Calculated properties

r²SCAN gives Gd2Ge2O7 (110) (C2/m, monoclinic) (t_film = 16.6 Å) (remark: doubtful: it includes the strain energy of another functional's geometry) a surface formation energy of 0.97 J m-2.
r²SCAN predicts that a neutral tantalum vacancy (site 1 of 3) in Ta5Cr (Cmmm, orthorhombic) (24 atoms per supercell) has a mean outward NN displacement Δr around the defect of -0.028 Å and a largest displacement of a host atom of 0.199 Å.
SevenNet-l3i5 (machine-learned potential) predicts that a neutral vanadium self-interstitial in V4AgTe8 (I-4m2, tetragonal) (26-site supercell, all Δμ = 0 relative to the elemental phases) has an E_f of 0.97 eV.
PET-OMat-S (machine-learned potential) gives Ti6TaCo5 (Immm, orthorhombic) a Hill shear modulus of 48.46 GPa, a Hill Young's modulus E_H of 131.7 GPa, a ν (Hill average) of 0.359, a polycrystalline P-wave velocity of 5.377 km s⁻¹, a transverse sound velocity v_t of the polycrystalline aggregate of 2.522 km s⁻¹ and a θ_D from the mean sound velocity of 351.9 K.
HSE06+D3 gives a freestanding sheet of Hf2SSe3 (P2/m, monoclinic) (number of layers: 1) a cleaving energy of 0.24 J m-2.
HSE predicts that neutral sulfur on the selenium site in Sc5Se4S (I4/m, tetragonal) (30 atoms per supercell) (remark: doubtful: the average over energy may be far from the value at the Fermi level itself, and can even change the other way) has a DOS near E_F (about ±0.4 eV) of 0.353 states/eV per atom.
HSE gives a neutral Pt vacancy (next to 10 Pt and 2 Te) in Pt8Te (I4/mmm) (27-atom cell, Pt-rich) (remark: doubtful: it includes the strain energy of another functional's geometry) an E_f of 0.13 eV.
HSE gives cadmium-site mercury in černýite (Cu2CdSnS4) (1 in every 4 substituted) a calculated largest gap near E_F of 0.960 eV and a calculated energy of the lowest unoccupied state relative to the highest occupied state of 0.960 eV. As measured, undoped Cu2CdSnS4 (tetragonal, I-42m) has a band gap of 1.38 eV.
GFN1-xTB (tight binding) gives As substituting for Ge (site 4 of 5) in Ge5C (P-3m1) (1 in 40) a calculated energy of the lowest unoccupied state relative to the highest occupied state of 0.000 eV.
LDA gives SrCaAu2Sn2 (11-20) (P-3m1, trigonal) (t_film = 7.2 Å) an E_vac − E_F of 3.98 eV.
HSE gives Zr4AuIn3 (110) (P4/mmm, tetragonal) (t_film = 6.6 Å) (remark: doubtful) a DOS near E_F (about ±0.2 eV) of 0.695 states/eV per atom.
MS-B86bl gives cadmium-site gallium in MgCdZn4S6 (R3, rhombohedral) (1 in every 4 substituted) (remark: doubtful: the moment doesn't fit the electron count, so bands are partly filled on this k-mesh) a calculated largest gap near E_F of 2.276 eV and a calculated energy of the lowest unoccupied state relative to the highest occupied state of 0.000 eV.
LAK predicts that AlGaS2I2 (Pc, monoclinic) (remark: doubtful: it includes the strain energy of another functional's geometry) has a formation energy from the elements of -0.99 eV/atom.
GGA-PBEsol predicts that the (110) surface of Ba5Ca (P4/mmm) (10.3 Å film) has a surface formation energy of 0.38 J m-2.
HSE predicts that Zn3BeS2Te2 (Pm, monoclinic) has a unit cell dimension a of 6.911 Å, a b lattice parameter of 4.003 Å, a length of lattice vector c of 6.965 Å, a mass density of 4.803 g/cc, a nearest-neighbor distance averaged over all atoms of 2.313 Å and a mean separation ⟨d⟩ between zinc and its 4 closest neighbors of 2.488 Å.
HSE gives the (100) surface of Nb8Mn (I4/mmm) (9.7 Å film) an E_vac − E_F of 3.68 eV.
HSE predicts that neutral vanadium on the molybdenum site (site 2 of 3) in V3Mo5N8 (P-3m1, trigonal) (32-site supercell, all Δμ = 0 relative to the elemental phases) (remark: doubtful: it includes the strain energy of another functional's geometry) has an E_f of -1.30 eV.
r²SCAN gives indium-site mercury in InFeF3 (Pm-3m, cubic) (1 in every 8 substituted) (remark: doubtful: the cells may be in different spin or electronic states, so their differences needn't come from the stated change) a DOS near E_F (about ±0.4 eV) of 0.488 states/eV per atom.
MS2 predicts that the (010) surface of LiSnBr3 (P21/m) (8.6 Å film) (remark: doubtful: it includes the strain energy of another functional's geometry) has a surface formation energy of 0.11 J m-2.
PET-OMAD-S (machine-learned potential) gives germanium-site carbon in GeSi5 (P2, monoclinic) (1 in every 8 substituted) a substitution energy of 0.97 eV.
GGA-PBEsol predicts that LaPt2Ga (Pnma, orthorhombic) has a DOS near E_F (about ±0.4 eV) of 0.508 states/eV per atom.
GGA-PBEsol gives In4AlN3P2 (11-20) (R3m, rhombohedral) (t_film = 5.5 Å) a CBM depth below vacuum of 4.49 eV.
r²SCAN predicts that Ir substituting for Sn in pyrite-type SnO2 (Pa-3) (1 in 8) has a total magnetization of the cell of 0.999 μB and a maximum site-projected spin moment of 0.635 μB.
PET-OMat-S (machine-learned potential) predicts that MnAl5 (P6_322, hexagonal) (remark: without LO-TO splitting) has a highest-frequency Γ mode without LO–TO splitting of 415 cm-1.
TM gives ScAuAg (110) (I4mm, tetragonal) (t_film = 12.4 Å) an E_vac − E_F of 4.21 eV.
LDA predicts that a neutral phosphorus vacancy (site 1 of 4) in InGa5P6 (Pmm2, orthorhombic) (24 atoms per supercell) (remark: doubtful) has a total magnetization of the cell of 0.000 μB and a maximum site-projected spin moment of 0.000 μB.
LDA predicts that InHBr (C2/m, monoclinic) (remark: doubtful: it includes the strain energy of another functional's geometry) has a formation energy from the elements of -0.50 eV/atom.
r²SCAN gives Mn substituting for Cu in Cu2ZnSnSe4 (I-42m) (1 in 8) a substitution energy of -0.56 eV.
r²SCAN gives Sc4PtIn3 (110) (P4/mmm, tetragonal) (t_film = 6.8 Å) (remark: doubtful) a DOS near E_F (about ±0.2 eV) of 0.759 states/eV per atom.
r2SCAN+D3(BJ) predicts that In5GaP6 (100) (C2, monoclinic) (t_film = 6.2 Å) has an ionization potential (IP) of 5.37 eV.
LDA predicts that Y3Cu9ZnGa5 (C2/c, monoclinic) (distant dopant pair) has a DOS near E_F (about ±0.4 eV) of 0.489 states/eV per atom.
HSE gives Pb2HgS3 (C2/m, monoclinic) an atomic volume of 26.0 Å^3/atom.